An O atom (bonded to 3 In and 1 Zn; 3.98 Å from the defect) at an O vacancy (charge +2; the missing O was bonded to 1 In and 2 Zn; nearest metals Zn at 2.0 Å, In at 2.1 Å, Zn at 2.4 Å, Zn at 3.4 Å and Zn at 3.4 Å) in amorphous In-Zn oxide (In:Zn = 1:1) was studied in r2SCAN meta-GGA (remark: such values missed their lab check; a learned potential made the glass; includes a lasting rearrangement of the glass), where its electric quadrupole coupling constant C_Q of the O-17 nucleus equals -1.27 MHz and its quadrupole asymmetry parameter η equals 0.72.
An O atom (bonded to 2 In and 2 Zn; to 2 In and 1 Zn without the defect; 3.63 Å from the defect) at an O vacancy with one H 4.2 Å away (charge -1; as H on metal; the missing O was bonded to 2 In and 2 Zn; the metals nearest to the vacant site are In at 1.6 Å, Zn at 2.0 Å, Zn at 2.5 Å, In at 3.1 Å and Zn at 3.3 Å) in amorphous In-Zn oxide (In:Zn = 1:2) was studied in HSE06 on r2SCAN geometries (remark: such values missed their lab check; a learned potential made the glass; it may ionize in a larger cell; metals trap two of the electrons, and in HSE06 such forms are almost never as stable as charge +1), where its electric quadrupole coupling constant C_Q of the O-17 nucleus equals -3.22 MHz.